Relaxed structures from a DFT study of As on N's site at the threading mixed (a+c) dislocation in AlN (P63mc)

They can include metastable forms and reference structures, such as a clean host or a free molecule. Learned potentials proposed many of the starting structures, and made any amorphous part.

The defect in the dipole's cell (Al336AsN335), relaxed in r2SCAN:
672
Lattice="18.421 -18.8895 1.8583 18.7425 18.8895 -2.6399 0 0 9.9566" pbc="T T T"
N 22.888 11.659 -1.552
N 16.701 11.746 -1.477
Al 27.512 7.222 -1.417
N 19.825 11.699 -1.433
N 15.292 14.511 -1.376
Al 25.936 9.858 -1.275
N 18.459 14.418 -1.258
N 21.548 14.376 -1.288
Al 26.077 4.574 -1.06
Al 24.435 7.212 -1.077
Al 13.497 9.946 -1.146
Al 15.107 7.207 -0.996
Al 22.871 9.875 -1.003
Al 24.455 12.524 -1.025
N 17.303 17.148 -0.978
N 20.385 17.094 -0.984
Al 18.254 7.218 -0.883
Al 21.362 7.206 -0.91
Al 16.65 9.924 -0.943
Al 19.781 9.897 -0.895
Al 15.133 12.66 -0.94
Al 27.912 2.072 -0.754
Al 16.828 4.519 -0.794
Al 19.948 4.522 -0.765
Al 23.025 4.524 -0.843
Al 18.294 12.599 -0.802
Al 21.399 12.57 -0.829
Al 34.5 0.954 -0.661
Al 31.385 1.254 -0.701
Al 24.848 1.847 -0.672
Al 18.679 1.822 -0.572
Al 21.765 1.82 -0.596
Al 16.946 15.328 -0.612
Al 20.06 15.28 -0.585
Al 23.591 -0.883 -0.369
Al 26.666 -0.801 -0.387
N 31.928 4.613 -0.409
Al 18.902 18.002 -0.282
Al 33.461 3.697 -0.219
Al 25.46 -3.569 -0.095
Al 9.439 0.452 -0.068
N 30.389 -4.283 -0.014
N 7.1 4.414 -0.011
Al 28.648 -3.463 0.119
Al 6.55 0.776 0.055
Al 3.495 0.864 0.059
Al 27.192 -6.248 0.199
Al 13.182 -3.676 0.236
N 8.839 7.1 0.31
Al 5.436 3.536 0.39
N 10.377 4.269 0.486
As 29.209 4.347 0.472
N 27.435 7.263 0.468
N 10.409 9.917 0.468
Al 30.357 -6.125 0.555
N 8.712 -4.661 0.628
Al 8.623 3.432 0.606
N 25.886 9.892 0.609
Al 11.769 -6.363 0.708
Al 7.199 6.206 0.706
N 11.965 7.118 0.66
N 7.168 -7.271 0.788
N 25.973 4.528 0.841
N 24.414 7.207 0.811
N 13.519 9.947 0.771
N 32.638 -1.572 0.898
Al 29.064 6.57 0.944
N 15.122 7.195 0.916
N 22.846 9.889 0.889
N 24.404 12.565 0.862
Al 10.26 -9.01 0.98
Al 10.268 -3.871 0.993
N 13.674 4.413 0.968
N 22.995 4.513 1.049
Al 10.364 6.124 1.049
N 18.261 7.212 1.02
N 21.356 7.205 0.985
Al 27.459 9.029 1.034
N 16.659 9.927 0.963
N 19.773 9.906 1.004
N 15.152 12.674 0.969
Al 32.22 -3.407 1.089
N 16.845 4.499 1.113
N 19.953 4.51 1.134
N 18.281 12.619 1.1
N 21.367 12.596 1.067
Al 8.74 -6.409 1.199
N 5.813 -4.573 1.161
N 31.382 1.508 1.244
N 24.841 1.809 1.241
N 27.812 1.789 1.152
Al 31.155 3.457 1.165
Al 11.938 8.973 1.204
N 29.577 -0.583 1.308
N 34.515 1.021 1.255
N 12.5 1.613 1.333
N 15.605 1.766 1.319
N 18.698 1.804 1.331
N 21.777 1.802 1.308
Al 25.985 6.328 1.307
N 20.009 15.316 1.316
N 16.905 15.354 1.291
Al 13.553 6.259 1.423
Al 24.405 8.985 1.37
Al 13.517 11.784 1.364
N 7.79 -1.967 1.498
N 20.529 -0.909 1.543
N 23.61 -0.913 1.535
N 26.659 -0.917 1.516
Al 12.157 3.441 1.544
Al 27.337 3.512 1.541
Al 22.917 6.31 1.546
Al 15.073 9.024 1.463
Al 22.905 11.653 1.536
N 4.72 -1.837 1.6
N 11.323 -1.328 1.636
N 14.357 -0.991 1.638
N 17.445 -0.915 1.575
Al 34.27 -0.817 1.603
Al 24.524 3.619 1.646
Al 16.708 6.318 1.601
Al 19.829 6.316 1.637
Al 18.215 9.016 1.582
Al 21.326 8.993 1.553
Al 16.687 11.728 1.592
Al 19.822 11.687 1.646
N 18.854 18.046 1.615
N 22.331 -14.389 1.712
N 19.224 -14.343 1.725
Al 7.375 -3.748 1.724
N 22.351 -3.627 1.747
Al 15.315 3.585 1.722
N 33.258 3.781 1.734
Al 15.255 14.457 1.686
N 19.252 -3.614 1.762
N 25.476 -3.628 1.814
Al 31.321 -0.53 1.751
N 9.412 0.483 1.794
Al 18.436 3.616 1.781
Al 21.514 3.611 1.76
Al 18.435 14.388 1.816
Al 21.534 14.354 1.795
Al 18.844 -17.99 1.935
N 16.216 -14.264 1.883
N 20.937 -11.688 1.873
N 24.084 -11.738 1.936
N 22.552 -9.025 1.941
N 20.945 -6.32 1.884
N 24.067 -6.336 1.927
N 16.183 -3.627 1.868
N 6.559 0.816 1.944
Al 26.38 0.876 1.914
Al 29.438 1.226 1.886
N 17.842 -11.641 1.966
N 19.436 -8.991 1.961
N 17.851 -6.304 1.965
Al 4.383 -3.646 1.975
N 28.673 -3.496 2.02
Al 14.127 0.837 2.014
N 3.514 0.893 1.957
Al 17.195 0.9 1.997
Al 20.273 0.904 1.984
Al 23.345 0.903 1.954
N 16.351 -8.972 2.13
N 25.698 -9.032 2.066
N 27.221 -6.271 2.109
N 13.157 -3.751 2.103
Al 33.124 1.965 2.079
Al 17.285 17.109 2.099
Al 20.36 17.066 2.094
Al 20.743 -15.301 2.212
N 14.789 -6.326 2.186
Al 19.022 -1.803 2.217
Al 22.103 -1.81 2.197
Al 25.184 -1.813 2.218
Al 28.296 -1.664 2.21
Al 11.172 0.524 2.181
Al 17.693 -15.273 2.293
N 14.775 -11.608 2.261
Al 15.953 -1.818 2.288
Al 9.488 -1.492 2.336
Al 6.339 -1.019 2.278
Al 3.237 -0.928 2.33
N 5.453 3.571 2.296
Al 19.378 -12.582 2.446
Al 22.478 -12.618 2.426
N 13.286 -8.942 2.443
Al 20.82 -4.511 2.387
Al 23.935 -4.518 2.416
Al 12.904 -1.962 2.397
Al 20.986 -9.905 2.515
Al 19.41 -7.199 2.529
Al 22.509 -7.219 2.504
N 30.407 -6.137 2.477
Al 17.747 -4.502 2.459
N 8.636 3.435 2.496
Al 16.327 -12.53 2.638
Al 17.905 -9.876 2.617
Al 24.109 -9.933 2.563
Al 25.651 -7.202 2.612
N 11.717 -6.33 2.587
Al 27.119 -4.427 2.565
N 7.226 6.224 2.615
N 11.759 -11.54 2.651
Al 16.351 -7.195 2.693
Al 14.726 -4.539 2.656
Al 8.191 1.592 2.652
Al 5.111 1.741 2.656
Al 2.034 1.797 2.657
Al 27.249 -9.948 2.759
N 10.141 -3.652 2.764
N 28.954 6.454 2.807
Al 14.844 -9.848 2.873
N 10.21 -8.983 2.862
Al 28.802 -7.122 2.873
N 27.411 9.01 2.918
Al 13.275 -12.556 2.984
Al 13.306 -7.184 3.01
N 32.164 -3.429 2.967
N 30.55 3.704 3.037
Al 32.027 4.79 3.006
N 10.419 6.125 2.972
N 8.684 -6.355 3.078
Al 11.704 -4.541 3.101
Al 30.427 -4.303 3.074
Al 7.101 4.374 3.051
N 11.973 8.961 3.12
N 25.925 6.312 3.194
Al 11.818 -9.813 3.261
N 27.435 3.605 3.346
N 13.581 6.244 3.333
N 24.367 8.973 3.26
N 13.543 11.789 3.281
Al 10.263 -7.234 3.449
N 12.14 3.45 3.437
Al 28.973 4.658 3.361
N 22.879 6.283 3.442
Al 8.809 7.088 3.371
N 15.091 9.021 3.373
N 21.307 8.986 3.449
N 22.887 11.66 3.426
N 34.233 -0.768 3.491
N 24.501 3.581 3.535
N 16.705 6.303 3.506
N 19.807 6.298 3.537
N 18.215 9.014 3.485
Al 10.381 9.911 3.53
N 16.702 11.742 3.5
N 19.825 11.698 3.545
N 7.275 -3.662 3.59
N 31.312 -0.51 3.598
N 15.294 3.564 3.629
Al 10.42 4.297 3.571
Al 27.459 7.274 3.584
N 15.293 14.499 3.601
Al 8.831 -4.619 3.746
N 18.405 3.59 3.685
N 21.477 3.578 3.659
Al 11.947 7.127 3.721
Al 25.927 9.873 3.71
N 18.46 14.414 3.72
N 21.548 14.377 3.69
N 18.862 -17.956 3.838
N 26.375 0.895 3.803
N 29.469 1.232 3.757
Al 13.496 9.944 3.833
Al 7.213 -7.249 3.884
N 4.315 -3.599 3.866
N 14.1 0.802 3.909
N 17.159 0.866 3.896
N 20.231 0.87 3.884
N 23.304 0.866 3.853
N 33.064 2.053 3.932
Al 24.424 7.214 3.899
Al 32.635 -1.644 3.976
Al 13.651 4.455 4.03
Al 25.997 4.587 3.955
Al 15.107 7.206 3.982
Al 16.65 9.922 4.035
Al 22.867 9.877 3.975
Al 24.451 12.529 3.954
Al 15.134 12.654 4.038
N 17.303 17.139 4
N 20.383 17.094 3.996
N 20.743 -15.273 4.114
N 18.98 -1.835 4.116
N 22.064 -1.843 4.097
N 25.154 -1.833 4.116
N 28.254 -1.718 4.102
N 11.152 0.555 4.056
Al 23.002 4.523 4.148
Al 18.252 7.218 4.095
Al 21.358 7.206 4.069
Al 19.78 9.897 4.083
Al 21.398 12.571 4.149
N 17.643 -15.238 4.191
N 15.911 -1.857 4.184
N 9.429 -1.384 4.239
N 6.28 -0.965 4.18
N 3.181 -0.881 4.23
Al 27.857 1.954 4.221
Al 16.826 4.519 4.185
Al 19.94 4.523 4.216
Al 18.294 12.597 4.176
N 19.37 -12.564 4.343
N 22.487 -12.597 4.329
Al 5.826 -4.595 4.258
N 20.79 -4.534 4.287
N 23.92 -4.535 4.323
N 12.884 -2.016 4.276
Al 31.376 1.282 4.276
Al 24.82 1.839 4.321
N 20.98 -9.898 4.414
N 19.385 -7.209 4.425
N 22.501 -7.226 4.408
N 17.705 -4.528 4.352
Al 34.511 0.964 4.353
Al 12.501 1.678 4.403
Al 15.589 1.796 4.394
Al 18.676 1.822 4.407
Al 21.755 1.818 4.388
Al 16.945 15.323 4.364
Al 20.058 15.281 4.393
N 16.294 -12.516 4.524
N 17.882 -9.872 4.51
N 24.119 -9.928 4.47
N 25.661 -7.214 4.525
N 14.663 -4.574 4.54
N 27.117 -4.459 4.481
Al 29.575 -0.519 4.482
N 8.14 1.655 4.543
Al 17.391 -17.053 4.575
N 16.311 -7.2 4.581
Al 7.738 -2.042 4.597
Al 20.507 -0.892 4.62
Al 23.586 -0.891 4.611
Al 26.652 -0.839 4.613
N 1.988 1.841 4.555
N 5.069 1.788 4.554
N 27.277 -9.957 4.676
Al 4.69 -1.87 4.678
Al 11.293 -1.209 4.731
Al 14.343 -0.948 4.714
Al 17.428 -0.891 4.653
Al 18.896 18.004 4.696
Al 19.238 -14.373 4.806
Al 22.345 -14.418 4.785
N 14.81 -9.824 4.756
N 28.834 -7.141 4.791
Al 19.239 -3.595 4.841
Al 22.33 -3.608 4.821
N 32.088 4.841 4.807
Al 16.175 -14.316 4.949
N 13.25 -12.448 4.891
N 13.244 -7.21 4.894
Al 25.455 -3.585 4.889
Al 9.439 0.451 4.91
Al 33.486 3.699 4.936
Al 24.077 -11.75 5.005
Al 20.947 -11.702 4.951
Al 19.446 -8.991 5.042
Al 22.547 -9.022 5.016
Al 17.858 -6.287 5.049
Al 20.938 -6.308 4.962
Al 24.05 -6.316 5.002
N 11.619 -4.618 4.97
N 30.389 -4.292 4.966
Al 16.181 -3.6 4.954
Al 6.551 0.776 5.033
Al 3.497 0.863 5.038
N 7.1 4.414 4.967
Al 17.871 -11.661 5.057
N 11.748 -9.841 5.146
Al 25.678 -9.03 5.134
Al 28.65 -3.47 5.109
Al 16.382 -8.959 5.217
Al 27.193 -6.253 5.179
Al 13.182 -3.674 5.214
N 28.898 4.746 5.242
Al 14.831 -11.584 5.316
N 10.203 -7.259 5.328
Al 14.809 -6.305 5.281
Al 30.539 3.974 5.3
N 8.839 7.101 5.288
Al 5.436 3.536 5.367
N 10.409 9.918 5.447
Al 13.321 -8.956 5.545
Al 30.358 -6.131 5.534
N 10.377 4.27 5.464
N 27.409 7.297 5.455
N 8.712 -4.657 5.606
Al 8.623 3.432 5.585
N 11.965 7.118 5.638
N 25.886 9.901 5.595
Al 11.767 -6.357 5.686
Al 7.199 6.207 5.684
N 13.519 9.947 5.75
Al 11.801 -11.575 5.795
N 7.164 -7.262 5.765
N 25.991 4.589 5.811
Al 29.008 6.463 5.827
N 24.399 7.223 5.786
N 24.402 12.569 5.841
N 32.634 -1.604 5.873
N 13.675 4.413 5.947
N 15.122 7.195 5.895
N 16.659 9.926 5.942
N 22.841 9.894 5.867
N 15.153 12.671 5.948
Al 10.25 -9.001 5.95
Al 10.267 -3.865 5.971
N 23.021 4.512 6.037
Al 10.364 6.125 6.028
N 18.262 7.211 5.998
N 21.355 7.205 5.964
Al 27.463 9.039 6.029
N 19.773 9.906 5.982
N 21.365 12.598 6.045
N 5.812 -4.57 6.139
Al 32.223 -3.417 6.067
N 27.951 1.963 6.077
N 16.848 4.498 6.093
N 19.961 4.509 6.115
N 18.282 12.617 6.078
Al 8.738 -6.404 6.177
N 34.535 1.001 6.242
N 31.489 1.29 6.178
N 24.872 1.827 6.214
Al 11.938 8.974 6.182
N 29.553 -0.554 6.33
N 12.501 1.613 6.311
N 15.607 1.766 6.297
N 18.702 1.804 6.309
N 21.789 1.803 6.287
Al 27.576 3.76 6.27
Al 25.97 6.368 6.295
Al 24.4 8.995 6.349
Al 13.516 11.785 6.343
N 16.907 15.347 6.269
N 20.009 15.316 6.294
Al 13.554 6.26 6.402
Al 15.073 9.024 6.441
N 17.339 -17.005 6.468
N 7.79 -1.965 6.476
N 20.53 -0.907 6.521
N 23.609 -0.903 6.508
N 26.666 -0.842 6.499
Al 12.159 3.441 6.523
Al 22.918 6.311 6.527
Al 21.325 8.993 6.532
Al 22.902 11.657 6.515
N 4.719 -1.836 6.579
N 11.322 -1.328 6.614
N 14.357 -0.991 6.617
N 17.446 -0.915 6.553
Al 34.259 -0.825 6.574
Al 24.592 3.634 6.629
Al 16.709 6.317 6.58
Al 19.831 6.315 6.616
Al 18.216 9.015 6.561
Al 16.687 11.726 6.57
Al 19.822 11.686 6.625
N 18.852 18.043 6.594
N 22.33 -14.389 6.688
N 19.222 -14.339 6.697
Al 7.373 -3.745 6.703
N 19.254 -3.611 6.741
N 22.352 -3.621 6.725
Al 31.3 -0.519 6.721
Al 15.317 3.585 6.701
Al 21.533 3.611 6.738
Al 15.258 14.454 6.663
N 16.177 -14.273 6.832
N 16.183 -3.626 6.847
N 25.483 -3.6 6.795
N 9.413 0.483 6.772
Al 18.442 3.616 6.76
N 33.465 3.718 6.792
Al 18.436 14.385 6.793
Al 21.534 14.355 6.773
Al 18.849 -17.988 6.923
N 20.938 -11.687 6.851
N 24.084 -11.737 6.914
N 17.845 -11.642 6.946
N 19.439 -8.989 6.939
N 22.554 -9.022 6.92
N 17.856 -6.297 6.943
N 20.947 -6.318 6.862
N 24.071 -6.326 6.907
N 6.559 0.817 6.923
N 3.515 0.893 6.936
Al 23.377 0.916 6.926
Al 26.502 1.004 6.862
Al 29.681 1.592 6.887
N 25.698 -9.03 7.045
Al 4.382 -3.644 6.953
N 28.67 -3.486 7.006
Al 14.128 0.838 6.992
Al 17.198 0.901 6.975
Al 20.282 0.906 6.962
Al 33.057 1.947 6.991
N 16.364 -8.953 7.106
N 27.22 -6.266 7.088
N 13.157 -3.75 7.081
N 30.44 3.61 7.132
Al 17.284 17.102 7.073
Al 20.359 17.066 7.07
Al 20.742 -15.299 7.188
N 14.804 -11.544 7.203
N 14.789 -6.325 7.164
Al 19.024 -1.8 7.195
Al 22.107 -1.802 7.174
Al 25.199 -1.765 7.187
Al 28.296 -1.63 7.172
Al 11.172 0.524 7.159
Al 17.684 -15.26 7.255
Al 15.953 -1.818 7.266
Al 9.487 -1.49 7.315
Al 6.338 -1.018 7.256
Al 3.235 -0.927 7.308
N 5.459 3.571 7.274
Al 19.38 -12.581 7.427
Al 22.478 -12.618 7.404
N 13.281 -8.943 7.428
Al 17.75 -4.498 7.437
Al 20.822 -4.507 7.365
Al 23.941 -4.502 7.392
Al 12.904 -1.961 7.376
Al 20.988 -9.903 7.493
Al 24.109 -9.932 7.541
Al 19.412 -7.197 7.507
Al 22.512 -7.214 7.482
N 30.407 -6.135 7.456
Al 27.12 -4.417 7.542
N 8.638 3.436 7.475
Al 16.319 -12.526 7.601
Al 17.908 -9.874 7.594
Al 25.652 -7.198 7.591
N 11.716 -6.327 7.565
Al 14.725 -4.538 7.634
Al 8.192 1.592 7.63
Al 5.112 1.742 7.634
Al 2.033 1.799 7.633
N 7.227 6.225 7.594
N 11.757 -11.549 7.66
Al 27.249 -9.946 7.738
Al 16.357 -7.184 7.673
N 10.141 -3.65 7.743
Al 31.947 4.546 7.665
N 28.99 6.376 7.701
N 10.2 -8.974 7.832
Al 14.863 -9.813 7.857
Al 28.802 -7.119 7.851
N 32.168 -3.436 7.949
N 27.432 8.985 7.911
Al 13.303 -7.182 7.99
Al 30.424 -4.296 8.048
Al 7.104 4.375 8.03
N 10.419 6.125 7.95
Al 13.352 -12.36 8.077
N 8.683 -6.35 8.056
Al 11.703 -4.539 8.079
Al 29.182 4.562 8.14
N 11.973 8.962 8.099
Al 11.793 -9.808 8.249
N 27.524 3.698 8.151
N 25.935 6.32 8.183
N 24.368 8.971 8.238
N 13.582 6.244 8.312
Al 8.81 7.089 8.349
N 13.543 11.794 8.26
Al 10.261 -7.229 8.427
N 12.141 3.45 8.415
N 22.886 6.287 8.421
N 15.091 9.022 8.352
N 21.309 8.986 8.427
N 34.228 -0.787 8.466
N 24.543 3.592 8.517
Al 10.42 4.297 8.549
N 16.706 6.304 8.485
N 19.81 6.298 8.516
N 18.215 9.015 8.464
Al 10.382 9.913 8.508
N 7.275 -3.659 8.569
N 31.302 -0.528 8.607
N 15.296 3.564 8.607
N 21.491 3.58 8.635
Al 8.83 -4.615 8.724
N 18.41 3.59 8.663
Al 11.947 7.128 8.699
N 18.864 -17.955 8.822
N 4.314 -3.598 8.845
N 23.323 0.876 8.829
N 26.439 0.969 8.761
N 29.537 1.328 8.767
Al 7.211 -7.243 8.865
Al 32.633 -1.659 8.941
N 14.101 0.802 8.888
N 17.162 0.867 8.874
N 20.238 0.872 8.863
N 33.035 1.997 8.883
N 11.153 0.555 9.034
Al 13.652 4.455 9.008
N 20.76 -15.272 9.091
N 18.982 -1.835 9.094
N 22.068 -1.837 9.076
N 25.165 -1.802 9.087
N 28.249 -1.696 9.069
N 17.693 -15.23 9.153
Al 5.825 -4.592 9.237
N 15.911 -1.858 9.162
N 9.428 -1.382 9.218
N 6.279 -0.963 9.159
N 3.18 -0.881 9.208
N 19.378 -12.562 9.324
N 22.491 -12.595 9.307
N 17.705 -4.53 9.331
N 20.792 -4.531 9.265
N 23.925 -4.524 9.299
N 12.883 -2.017 9.254
N 20.982 -9.895 9.393
N 24.12 -9.926 9.449
N 19.386 -7.207 9.403
N 22.503 -7.221 9.385
Al 29.573 -0.496 9.377
Al 12.502 1.678 9.382
Al 15.59 1.796 9.372
Al 17.381 -17.041 9.545
N 16.303 -12.514 9.493
N 17.884 -9.869 9.487
N 25.662 -7.21 9.504
N 14.663 -4.576 9.518
N 27.118 -4.45 9.458
N 8.14 1.655 9.521
N 1.986 1.841 9.532
N 5.069 1.789 9.533
N 16.308 -7.208 9.562
Al 7.737 -2.04 9.576
Al 17.428 -0.891 9.631
Al 20.509 -0.89 9.597
N 27.277 -9.956 9.654
N 14.809 -9.857 9.746
Al 4.689 -1.868 9.656
Al 11.292 -1.209 9.71
Al 14.343 -0.949 9.693
Al 19.261 -14.374 9.783
Al 22.353 -14.417 9.764
N 28.835 -7.137 9.769
Al 19.239 -3.595 9.819
Al 22.332 -3.604 9.798
N 13.262 -12.494 9.925
Al 20.952 -11.699 9.93
N 13.246 -7.217 9.872
Al 20.938 -6.306 9.94
N 11.62 -4.623 9.948
Al 16.181 -3.601 9.932
Al 16.25 -14.31 9.956
Al 17.873 -11.658 10.029
Al 24.079 -11.749 9.983
Al 19.446 -8.989 10.02
Al 22.548 -9.019 9.994
Al 17.857 -6.291 10.028
Al 24.053 -6.31 9.978
N 11.749 -9.85 10.124
Al 25.678 -9.028 10.112
Al 16.378 -8.972 10.2
Al 14.835 -11.63 10.343
N 10.204 -7.267 10.307
Al 14.808 -6.309 10.26
Al 13.322 -8.967 10.52
Al 11.8 -11.605 10.736
N 17.333 -17.004 11.445
